DFT results

Q: What does r²SCAN give for La4Au (I4/mmm, tetragonal)?
A: The elastic constant (C11) is 66.3 GPa, the elastic constant (C12) is 15.5 GPa, the elastic constant (C13) is 29.4 GPa, the elastic constant (C33) is 49.4 GPa, the elastic constant (C44) is 26.3 GPa and the elastic constant (C66) is 14.7 GPa.

Q: What does r2SCAN+rVV10 give for CrTe3 (P2_1/c, monoclinic)?
A: The elastic constant (C44) is 26.0 GPa, the elastic constant (C55) is 19.3 GPa, the elastic constant (C66) is 11.3 GPa, the elastic constant (C15) is -8.4 GPa, the elastic constant (C25) is -3.0 GPa and the elastic constant (C35) is -15.0 GPa.

Q: What does r²SCAN give for Ho2Mo2C3 (C2/m)?
A: The elastic constant (C46) is 11.1 GPa.

Q: What does r²SCAN give for NdPtAl (Pnma, orthorhombic)?
A: The elastic constant (C11) is 154 GPa, the elastic constant (C12) is 81.0 GPa, the elastic constant (C13) is 93.1 GPa, the elastic constant (C22) is 148 GPa, the elastic constant (C23) is 99.3 GPa and the elastic constant (C33) is 136 GPa.

Q: What does r2SCAN+U give for Cr2Ti4O11 (P-1)?
A: The elastic constant (C11) is 314 GPa, the elastic constant (C12) is 130 GPa, the elastic constant (C13) is 134 GPa, the elastic constant (C22) is 378 GPa, the elastic constant (C23) is 127 GPa and the elastic constant (C33) is 381 GPa.

Task: estimate the r²SCAN result for K7LiSi8 (Pa-3, cubic).
Answer: elastic constant (C11) 32.0 GPa, elastic constant (C12) 12.9 GPa and elastic constant (C44) 10.5 GPa

Task: estimate the r²SCAN result for Sr3PtGa10O20 (C2/m).
Answer: elastic constant (C46) 1.2 GPa

Q: What does r²SCAN give for EuZn2Ge2 (P4/nmm, tetragonal)?
A: The elastic constant (C11) is 104 GPa, the elastic constant (C12) is 57.9 GPa, the elastic constant (C13) is 43.8 GPa, the elastic constant (C33) is 132 GPa, the elastic constant (C44) is 39.2 GPa and the elastic constant (C66) is 31.6 GPa.

Q: What does r²SCAN give for LiSr2Al(CN2)4 (C2/c) (remark: elastically unstable)?
A: The elastic constant (C11) is 70.7 GPa, the elastic constant (C12) is 41.9 GPa, the elastic constant (C13) is 28.4 GPa, the elastic constant (C22) is 203 GPa, the elastic constant (C23) is 49.1 GPa and the elastic constant (C33) is 78.1 GPa.

Task: estimate the r2SCAN+rVV10 result for AgC3O2N4H3 (P-1).
Answer: elastic constant (C11) 23.6 GPa, elastic constant (C12) 22.7 GPa, elastic constant (C13) 23.7 GPa, elastic constant (C22) 55.8 GPa, elastic constant (C23) 18.9 GPa and elastic constant (C33) 65.9 GPa

Q: What does r²SCAN give for MgTi2C (R-3m, rhombohedral) (remark: elastically unstable)?
A: The elastic constant (C11) is 254 GPa, the elastic constant (C12) is 62.3 GPa, the elastic constant (C13) is 25.9 GPa, the elastic constant (C33) is 187 GPa, the elastic constant (C44) is 11.1 GPa and the elastic constant (C14) is 45.2 GPa.

Q: What does r²SCAN give for WMoMn2P4 (P-6m2, hexagonal)?
A: The elastic constant (C11) is 248 GPa, the elastic constant (C12) is 53.6 GPa, the elastic constant (C13) is 113 GPa, the elastic constant (C33) is 325 GPa and the elastic constant (C44) is 169 GPa.